Calculated properties

An O atom (neighbours Ga at 1.87 Å (which has 4 O), Ga at 1.91 Å (5 O), In at 2.14 Å (4 O); 3.65 Å from the defect) at an O vacancy (charge 0; the missing O was bonded to 2 In and 2 Zn; nearest metals In at 2.1 Å, In at 2.1 Å, Zn at 2.5 Å, Zn at 2.6 Å and Ga at 3.7 Å) in amorphous InGaZnO₄ with a low mass density of 5.24 g cm⁻³ was studied in LAK ΔSCF on r2SCAN geometries (remark: not checked against measurements; a learned potential made the glass; includes a lasting rearrangement of the glass), where its O 1s chemical shift in binding energy, referenced to the average of all O sites in the defect-free film equals -0.52 eV.